When InSe (phase not stated) is measured, the formation enthalpy is -120 kJ/mol. According to r2SCAN, tetragonal InSe in I4/mmm has a formation energy per atom of -0.61 eV per atom.

According to r2SCAN, cubic Dy$_4$Cu$_3$Ga in Im-3m has a formation energy per atom of -0.36 eV per atom.

At the r2SCAN level, orthorhombic Tb$_3$Pt$_4$Si$_4$ in Immm shows a formation energy per atom of -1.23 eV per atom.

According to r2SCAN, triclinic NiAl$_{24}$B$_7$N$_{32}$ in P1 has a formation energy per atom of -1.31 eV per atom.

At the r2SCAN+rVV10 level, Hf3ZrN in P2/m shows a formation energy per atom of -0.87 eV per atom.

At the r2SCAN level, orthorhombic Cu$_2$MgIn$_2$S$_5$ in C222$_1$ shows a formation energy per atom of -0.84 eV per atom.

According to r2SCAN, tetragonal Cs$_3$Ca$_2$I$_2$Cl$_5$ in I4/mmm has a formation energy per atom of -2.39 eV per atom.

At the r2SCAN level, hexagonal MoP shows a formation energy per atom of -0.71 eV per atom.

According to r2SCAN, Nd4N2S3 in C2/m has a formation energy per atom of -2.12 eV per atom.

According to HSE06+D3, monoclinic CdGa$_2$Se$_2$S$_2$ in C2 has a formation energy per atom of -0.78 eV per atom.

At the r2SCAN level, orthorhombic Ca$_7$FePt$_{24}$O$_{48}$ in Cmmm shows a formation energy per atom of -1.19 eV per atom.

At the r2SCAN level, monoclinic ZrNb$_5$C$_4$N$_2$ in C2/m (no spin) shows a formation energy per atom of -0.88 eV per atom.

As measured, Cu3Al (phase not stated) has a formation enthalpy of -16.8 kcal/mol (298 K). At the r2SCAN level, L12 Cu$_3$Al in Pm-3m shows a formation energy per atom of -0.19 eV per atom.

According to r2SCAN, Sr3Bi4 in Cmcm has a formation energy per atom of -0.86 eV per atom.

At the r2SCAN level, monoclinic PbBiO(AsO$_4$) in C2/m shows a formation energy per atom of -1.41 eV per atom.

According to r2SCAN, monoclinic Cd$_2$Mn$_3$O$_8$ in C2/m has a formation energy per atom of -1.85 eV per atom.

At the r2SCAN level, tetragonal Zr$_4$MnCu in P4/mcc shows a formation energy per atom of -0.05 eV per atom.

According to r2SCAN, cubic Nb$_3$V in Fm-3m has a formation energy per atom of 0.03 eV per atom.

At the r2SCAN+rVV10 level, orthorhombic BaLaCuTe$_3$ in Pnma shows a formation energy per atom of -1.53 eV per atom.

At the r2SCAN level, orthorhombic Hf$_2$ZrAs in Cmcm shows a formation energy per atom of -0.76 eV per atom.

At the r2SCAN level, tetragonal TaSi in P4/nmm shows a formation energy per atom of -0.32 eV per atom.

At the PBEsol level, tetragonal BaAg$_2$Ge$_2$ in I4/mmm shows a formation energy per atom of -0.38 eV per atom.

According to r2SCAN, rhombohedral Li$_2$Ga$_3$SbO$_8$ in R-3m has a formation energy per atom of -2.03 eV per atom.

At the r2SCAN+rVV10 level, tetragonal Si$_3$C in P-4m2 shows a formation energy per atom of 0.25 eV per atom.